Calculations on FeRhO$_{4}$ (P2$_{1}$/c) with r2SCAN+U yield a formation energy of -1.16 eV/atom.
Calculations on Ni$_{4}$Pd$_{2}$Pt (Cmmm) with DFT-r2SCAN yield a formation energy of 0.02 eV/atom.
Calculations on SrCuPuSe$_{3}$ (Cmcm) with r2SCAN+rVV10 yield a formation energy of -1.67 eV/atom.
Calculations on AgNb$_{2}$F$_{11}$ (Ibam) with DFT-r2SCAN yield a formation energy of -3.04 eV/atom.
Calculations on Ce$_{2}$Ni$_{12}$As$_{7}$ (P-6) with DFT-r2SCAN yield a formation energy of -0.54 eV/atom.
With DFT-r2SCAN, we obtain for Sr4Ca5 (I4/mmm) a formation energy of 0.02 eV/atom.
With DFT-r2SCAN, we obtain for Sc$_{12}$Ni$_{6}$Au (Im-3) a formation energy of -0.39 eV/atom.
With DFT-r2SCAN, we obtain for ScPt6Al (P4/mmm) a formation energy of -0.93 eV/atom.